Relaxed structures from a DFT study of Mo(CH2CHCH2)Cp(CO)2 adsorbed on Mo(321) precovered with 10.8 O per nm²

They can include metastable forms and reference structures, such as a clean host or a free molecule. Learned potentials proposed many of the starting structures, and made any amorphous part.

A slab (C10H10Mo100O20), relaxed in rev-vdW-DF2 with the first 45 atoms held:
140
Lattice="13.6343 0 0 -5.9991 12.2436 0 0 0 30" pbc="T T F"
Mo 0 0 6
Mo 2.363 1.36 6
Mo 4.727 2.721 6
Mo 7.09 4.081 6
Mo 9.453 5.442 6
Mo -1.818 6.802 6
Mo 0.545 8.162 6
Mo 2.909 9.523 6
Mo 5.272 10.883 6
Mo 9.271 0.291 6.841
Mo 11.635 1.652 6.841
Mo 0.364 3.012 6.841
Mo 2.727 4.373 6.841
Mo 5.09 5.733 6.841
Mo 7.453 7.093 6.841
Mo -3.818 8.454 6.841
Mo -1.454 9.814 6.841
Mo 0.909 11.175 6.841
Mo 4.908 0.583 7.683
Mo 7.272 1.943 7.683
Mo 9.635 3.304 7.683
Mo -1.636 4.664 7.683
Mo 0.727 6.025 7.683
Mo 3.09 7.385 7.683
Mo 5.454 8.745 7.683
Mo 7.817 10.106 7.683
Mo -3.454 11.466 7.683
Mo 0.545 0.875 8.525
Mo 2.909 2.235 8.525
Mo 5.272 3.595 8.525
Mo 7.635 4.956 8.525
Mo 9.998 6.316 8.525
Mo -1.272 7.677 8.525
Mo 1.091 9.037 8.525
Mo 3.454 10.397 8.525
Mo 5.817 11.758 8.525
Mo 9.817 1.166 9.366
Mo 12.18 2.526 9.366
Mo 0.909 3.887 9.366
Mo 3.272 5.247 9.366
Mo 5.636 6.608 9.366
Mo 7.999 7.968 9.366
Mo -3.272 9.328 9.366
Mo -0.909 10.689 9.366
Mo 1.454 12.049 9.366
Mo 3.101 0.117 10.215
Mo 5.465 1.477 10.207
Mo 7.833 2.825 10.195
Mo 10.199 4.183 10.211
Mo -1.07 5.551 10.212
Mo 1.283 6.918 10.216
Mo 3.647 8.272 10.197
Mo 6.015 9.636 10.213
Mo -5.253 10.982 10.215
Mo 12.414 0.41 11.041
Mo 1.139 1.774 11.044
Mo 3.504 3.155 11.045
Mo 5.863 4.498 11.021
Mo -3.041 7.212 11.047
Mo -0.68 8.591 11.049
Mo 1.676 9.948 11.032
Mo 8.234 5.856 11.051
Mo 4.044 11.302 11.054
Mo 8.033 0.681 11.919
Mo 10.384 2.052 11.915
Mo -0.876 3.382 11.938
Mo 1.477 4.764 11.949
Mo 3.836 6.136 11.898
Mo 6.216 7.49 11.915
Mo 8.579 8.836 11.932
Mo -2.706 10.203 11.947
Mo -0.36 11.58 11.93
Mo 6.065 2.416 12.741
Mo 3.69 1.074 12.769
Mo 8.447 3.774 12.756
Mo 10.843 5.096 12.76
Mo -0.481 6.496 12.774
Mo 1.875 7.868 12.761
Mo 4.248 9.213 12.759
Mo 6.661 10.542 12.769
Mo -4.667 11.94 12.774
Mo 12.987 1.257 13.539
Mo 1.756 2.625 13.491
Mo 4.119 4.054 13.517
Mo 6.384 5.314 13.495
Mo -2.456 8.046 13.51
Mo -0.058 9.461 13.505
Mo 2.187 10.796 13.528
Mo 4.701 12.081 13.527
Mo 8.885 6.668 13.565
Mo 8.414 1.462 14.337
Mo 10.788 2.692 14.336
Mo 4.219 6.937 14.304
Mo 6.631 8.151 14.308
Mo 5.981 0.086 14.441
Mo -0.486 4.136 14.446
O 8.124 4.963 14.416
O 3.943 10.408 14.409
Mo -2.378 10.959 14.433
Mo 1.794 5.51 14.46
Mo 8.941 9.549 14.456
O 6.476 1.993 14.72
O 11.222 4.613 14.732
O 2.312 7.427 14.744
O 4.062 0.641 14.763
O -0.12 6.083 14.774
O 7.021 10.052 14.762
O -4.29 11.486 14.771
O 10.174 1 15.151
O -0.977 2.332 15.215
O 1.335 3.665 15.165
O 3.597 5.072 15.171
O 5.943 6.495 15.159
O -2.852 9.125 15.167
O -0.569 10.508 15.168
O 1.737 11.896 15.207
O 8.451 7.786 15.253
H 7.606 3.545 16.097
C 8.352 3.068 16.727
H 10.022 4.568 16.666
C 9.63 3.63 17.054
H 7.649 5.853 17.35
H 7.313 1.232 17.508
C 8.175 1.895 17.523
C 10.235 2.803 18.038
H 5.604 4.629 18.072
C 9.341 1.729 18.331
C 7.463 5.686 18.417
H 11.22 2.948 18.476
C 6.315 4.967 18.831
H 9.534 0.903 19.009
Mo 8.271 3.697 19.023
H 9.39 6.463 19.026
C 8.461 6.004 19.369
H 5.889 5.149 19.819
C 6.943 2.867 20.188
H 8.174 6.247 20.393
C 9.185 3.941 20.731
O 6.162 2.338 20.87
O 9.749 4.057 21.742

A slab (C10H10Mo100O20), relaxed in rev-vdW-DF2 with the first 45 atoms held:
140
Lattice="13.6343 0 0 -5.9991 12.2436 0 0 0 30" pbc="T T F"
Mo 0 0 6
Mo 2.363 1.36 6
Mo 4.727 2.721 6
Mo 7.09 4.081 6
Mo 9.453 5.442 6
Mo -1.818 6.802 6
Mo 0.545 8.162 6
Mo 2.909 9.523 6
Mo 5.272 10.883 6
Mo 9.271 0.291 6.841
Mo 11.635 1.652 6.841
Mo 0.364 3.012 6.841
Mo 2.727 4.373 6.841
Mo 5.09 5.733 6.841
Mo 7.453 7.093 6.841
Mo -3.818 8.454 6.841
Mo -1.454 9.814 6.841
Mo 0.909 11.175 6.841
Mo 4.908 0.583 7.683
Mo 7.272 1.943 7.683
Mo 9.635 3.304 7.683
Mo -1.636 4.664 7.683
Mo 0.727 6.025 7.683
Mo 3.09 7.385 7.683
Mo 5.454 8.745 7.683
Mo 7.817 10.106 7.683
Mo -3.454 11.466 7.683
Mo 0.545 0.875 8.525
Mo 2.909 2.235 8.525
Mo 5.272 3.595 8.525
Mo 7.635 4.956 8.525
Mo 9.998 6.316 8.525
Mo -1.272 7.677 8.525
Mo 1.091 9.037 8.525
Mo 3.454 10.397 8.525
Mo 5.817 11.758 8.525
Mo 9.817 1.166 9.366
Mo 12.18 2.526 9.366
Mo 0.909 3.887 9.366
Mo 3.272 5.247 9.366
Mo 5.636 6.608 9.366
Mo 7.999 7.968 9.366
Mo -3.272 9.328 9.366
Mo -0.909 10.689 9.366
Mo 1.454 12.049 9.366
Mo 3.044 0.088 10.216
Mo 5.435 1.442 10.195
Mo 7.811 2.812 10.187
Mo 10.172 4.157 10.189
Mo -1.092 5.54 10.188
Mo 1.286 6.926 10.202
Mo 3.664 8.277 10.169
Mo 5.992 9.612 10.182
Mo -5.283 10.971 10.219
Mo 3.443 3.11 11.021
Mo 5.831 4.467 11.029
Mo -3.074 7.183 11.037
Mo -0.739 8.576 11.04
Mo 12.336 0.386 11.097
Mo 1.052 1.735 11.084
Mo 8.207 5.824 11.059
Mo 1.655 9.954 11.057
Mo 3.998 11.278 11.081
Mo 8.018 0.709 11.898
Mo -0.925 3.431 11.881
Mo 1.445 4.744 11.908
Mo 3.836 6.107 11.892
Mo 6.198 7.464 11.887
Mo -2.787 10.176 11.907
Mo -0.443 11.578 11.92
Mo 10.377 2.034 11.986
Mo 8.548 8.814 11.959
Mo 1.894 7.816 12.603
Mo 3.523 0.988 12.727
Mo 5.967 2.325 12.696
Mo 8.448 3.682 12.733
Mo 10.8 5.051 12.738
Mo -0.46 6.448 12.692
Mo 6.573 10.449 12.688
Mo 4.231 9.13 12.772
Mo -4.758 11.84 12.897
Mo 6.325 5.24 13.543
Mo 8.661 6.625 13.544
Mo 12.781 1.389 13.646
Mo 1.492 2.741 13.582
Mo 3.886 3.966 13.58
Mo -2.654 7.984 13.579
Mo -0.207 9.438 13.555
Mo 1.993 11.009 13.619
Mo 4.487 11.901 13.818
O 4.597 1.972 14.188
O 7.011 3.364 14.175
O -1.79 6.125 14.204
O 0.628 7.508 14.156
O 9.496 4.695 14.293
Mo 4.151 6.745 14.425
Mo 6.644 8.229 14.361
Mo 5.718 0.16 14.528
Mo 7.996 1.534 14.52
Mo -0.611 4.355 14.508
Mo 1.72 5.652 14.503
Mo -2.569 10.831 14.532
H 4.006 8.871 14.645
C 3.714 10.002 14.812
O -1.602 9.11 14.921
O 0.137 2.588 15.02
Mo 10.471 3.035 15.037
O 2.496 3.852 15.013
O 4.938 5.039 14.992
O 7.269 6.352 14.952
O 0.593 10.665 15.031
C -4.558 11.258 15.029
Mo 6.912 11.158 15.116
O 2.92 12.222 15.084
Mo 9.031 9.059 15.173
C 11.69 0.971 15.313
H 2.724 9.919 15.324
O 2.871 6.873 15.729
O 6.636 1.197 15.839
O 0.374 5.34 15.831
C 4.694 10.512 15.795
O -1.757 11.881 15.806
O 8.964 2.588 15.925
O 11.651 4.043 15.946
H 5.488 8.503 15.999
O -5.098 12.02 15.977
C 5.791 9.616 16.113
O 11.252 1.399 16.39
H 9.212 6.182 16.456
H -2.151 7.6 16.569
H 4.295 11.148 16.592
C 9.292 7.232 16.726
C -3.143 7.984 16.784
H 6.194 9.729 17.13
C 8.219 8.064 17.152
C -3.464 9.3 17.223
H 7.199 7.724 17.303
H -2.76 10.108 17.41
C 8.761 9.35 17.457
H 8.233 10.213 17.853
